{"compound": "Si transport along the coincidence interface of Mo(110) with TiN(111), Ti-terminated", "system": "periodic interface cell with 14:13 surface cells, 0.8° between the lattices, TiN strain 0.2% × -2.7%", "method": "RPBE", "remark": "the same calculation in r2SCAN missed its lab check; an idealized interface; may depend on the cell's width", "activation energy in the easiest direction minus the bulk value [eV]": -0.21, "difference between grain-boundary and bulk activation energies plus segregation energy (lowest-barrier direction) [eV]": -0.63}
{"compound": "Pd diffusion along the Σ7 (21-30)[0001] symmetric tilt grain boundary in hcp Ru", "method": "r²SCAN", "remark": "this method missed its lab check; may depend on the cell's width", "activation energy in the easiest direction minus the bulk value [eV]": -1.84, "difference between grain-boundary and bulk activation energies plus segregation energy (lowest-barrier direction) [eV]": -2.66}
{"compound": "Ru diffusion along the coincidence interface of Rh(111) with β-Si3N4(0001)", "system": "matched at 25:3 surface cells, rotated by 30°, Si3N4 strained by 2% and 2%", "method": "r²SCAN", "remark": "this method missed its lab check; an idealized interface; not relaxed in its magnetic state", "activation energy in the easiest direction minus the bulk value [eV]": -0.77, "difference between grain-boundary and bulk activation energies plus segregation energy (lowest-barrier direction) [eV]": -0.84}
{"compound": "Cl diffusion along the coincidence interface of Cu(001) with TiN(001)", "system": "periodic interface cell with 13:9 surface cells, 33.7° between the lattices, TiN strain 1.5% × 1.5%", "method": "GGA-PBEsol", "remark": "the same calculation in r2SCAN missed its lab check; an idealized interface; may depend on the cell's width", "activation energy in the easiest direction minus the bulk value [eV]": -0.67, "difference between grain-boundary and bulk activation energies plus segregation energy (lowest-barrier direction) [eV]": -2.36}
{"compound": "W self-diffusion along the coherent interface of W(001) with TiN(001)", "system": "matched at 1:1 surface cells, rotated by 0°, TiN strained by 5.9% and 5.9%", "method": "GGA-PBEsol", "remark": "the same calculation in r2SCAN missed its lab check; an idealized interface; the path in the bulk is nearly flat, and its top is unsure", "activation energy in the easiest direction minus the bulk value [eV]": 0.39}
{"compound": "Re diffusion along the Σ11 symmetric tilt grain boundary of fcc Ir with boundary plane (113) and tilt axis [1-10]", "method": "RPBE", "remark": "the same calculation in r2SCAN missed its lab check; not relaxed in its magnetic state", "activation energy in the easiest direction minus the bulk value [eV]": -1.89, "difference between grain-boundary and bulk activation energies plus segregation energy (lowest-barrier direction) [eV]": -1.93}
{"compound": "Si self-diffusion along the Σ11 (113)[1-10] symmetric tilt grain boundary in diamond-cubic Si", "system": "q = 0", "method": "HSE", "remark": "not checked against measurements; not relaxed in its magnetic state", "activation energy in the easiest direction minus the bulk value [eV]": -1.53}